First-principles data

r²SCAN predicts that ZrPt5Si (P4/mmm, tetragonal) has an interband ε2 at 0.5 eV of 8.1, an interband ε2 at 0.75 eV of 12, an interband ε2 at 1 eV of 15, an interband ε2 at 1.25 eV of 19, an interband ε2 at 1.5 eV of 25 and an interband ε2 at 2 eV of 35.
r²SCAN predicts that Ba2RhN2 (I4/mmm, tetragonal) has an interband ε2 at 3 eV of 8.2 and an interband ε2 at 5 eV of 3.4.